DFT results

Task: estimate the r²SCAN result for Hf<sub>2</sub>N<sub>2</sub>O (space group P-3m1) (remark: doubtful: the cell is unstable against strain in DFT).
Answer: elastic constant C11 373.3 GPa, elastic constant C12 228.1 GPa, elastic constant C13 142.4 GPa, elastic constant C33 237.3 GPa and elastic constant C44 103.9 GPa

Experimentally, GaP (F-43m) has a band gap of 2.24 eV (p-type).
Task: estimate the LDA+SOC result for GaP (gallium phosphide).
Answer: computed band gap 1.40 eV

Q: What does PBE give for CaNi<sub>2</sub>Ga<sub>3</sub> (space group Cmcm)?
A: The volume is 16.6 Å³ per atom.

Task: estimate the PBE result for BaLi<sub>2</sub>S<sub>2</sub> (space group P-3m1).
Answer: volume 22.8 Å³ per atom

Q: What does r2SCAN+rVV10 give for ordered WReSe<sub>0.5</sub>Te<sub>3.5</sub> (space group P3m1)?
A: The density of states within about 0.4 eV of the Fermi level is 0.418 states/eV per atom.

Q: What does PBE give for Cd2SeTe (space group P3m1)?
A: The density is 5.413 g/cm³, the mean distance to the nearest neighbour is 2.735 Å, the lattice constant a is 4.536 Å, the lattice constant c is 7.426 Å and the mean distance from the Cd site to its 4 nearest neighbours is 2.782 Å.

Task: estimate the MS2 result for Cs<sub>2</sub>PtSi<sub>2</sub> (space group P-3m1).
Answer: volume 44.4 Å³ per atom

Task: estimate the PBEsol result for HfTi<sub>2</sub>NbN<sub>4</sub> (space group P4mm) (biaxial ε<sub>∥</sub> = -1.5%, (100) plane).
Answer: lattice constant c 8.537 Å, density 8.780 g/cm³, mean distance to the nearest neighbour 2.081 Å, shortest distance from Ti to its first shell of neighbours 2.004 Å, longest distance from Ti to its first shell of neighbours 2.166 Å and strain normal to the (100) plane 1.116 %

Task: estimate the revPBE result for ordered K<sub>2</sub>Se<sub>0.25</sub>S<sub>0.75</sub> (space group Pm-3m).
Answer: computed smallest direct gap 2.469 eV

Q: What does vdW-DF-C09 give for AlGaHfMoO8 (space group Cm) (+1.2% biaxial strain in the (010) plane)?
A: The volume is 12.6 Å³ per atom.

Q: What does rigid-ion Morse (force field) give for GeSi3O8 (space group P3)?
A: The volume is 17.6 Å³ per atom.

Q: What does PBE+D3(BJ) give for WSeTe (space group Pm)?
A: The mean distance from the W site to its 8 nearest neighbours is 2.710 Å.